Computed values

## monoclinic Ba₂Ti₃Se₈(110) (C2/m), film thickness 13.2 Å
DFT (PBEsol) results
IP: 4.5 eV

## Ni4In2Sn5Bi (P-42m)
BEEF-vdW results
remark: doubtful: it includes the strain energy of another functional's geometry
formation energy referenced to the P42/mcm phases of Ni₂InSn₃ and Ni₂InBi₃: 14.97 meV/atom

## monoclinic Ba₃Au₄Cu₂(010) (C2/m), film thickness 9.2 Å
HSE06 hybrid DFT results
work function Φ: 2.7 eV

## monoclinic Na₂BaSrB₂O₆ (Cm)
SevenNet-l3i5 (machine-learned potential) results
Hill shear modulus: 28.57 GPa
E_VRH: 74.94 GPa
highest Γ-point phonon frequency of the simulation cell: 1189 cm⁻¹
formation energy referenced to the C2/m phases of NaBaBO₃ and NaSrBO₃: 4.783 meV/atom
Poisson's ratio from the Hill-averaged bulk and shear moduli: 0.311
polycrystalline longitudinal elastic wave velocity vl: 5.104 km/s

## tetragonal Al₂GeTe (I4̄2d)
HSE06 hybrid DFT results
cell parameter a: 5.984 Å
lattice constant c: 11.98 Å
ρ: 3.937 g/cm3
⟨dNN⟩: 2.528 Å
shortest interatomic distance: 2.456 Å

## orthorhombic TiGeO₄ (Pmmm), N_O (next to 1 Ge and 2 Ti), 1 in every 24 substituted
r2SCAN meta-GGA results
net spin magnetisation per cell: 1 Bohr magnetons
maximum atom-resolved spin moment: 0.679 Bohr magnetons

## rocksalt magnesium selenide (Fm3̄m), P_Mg, 1 in every 16 substituted
GW (G0W0 from HSE06) results
remark: doubtful
computed largest gap near EF: 1.480 eV
measured: undoped MgSe (zincblende, F-43m): band gap 4.0 eV

## beta-mercury sulfide (F4̄3m), Pd_Hg, 1 in every 16 substituted
r2SCAN meta-GGA results
net spin magnetisation per cell: 2.074 Bohr magnetons
maximum atom-resolved spin moment: 0.828 Bohr magnetons